Simulation summary

[ωB97X-D3(BJ)] gaseous TiI3⁺, singlet, cation of: titanium triiodide: ZPVE = 0.079 eV
[transition-state theory on PBE0-D3(BJ)] gas-phase reaction In(NMe2)3 + H2O → In(NMe2)2(OH) + HNMe2 (remark: not checked against measurements; the saddle lies below the separated products; the reactants first form a complex; the barrier from the reactants' complex may be much higher): common logarithm of the pseudo-unimolecular rate constant in s⁻¹ at 300 °C with the co-reactant at 100 Pa = 6.5, common logarithm of the pseudo-unimolecular rate constant in s⁻¹ at 400 °C with the co-reactant at 100 Pa = 5.9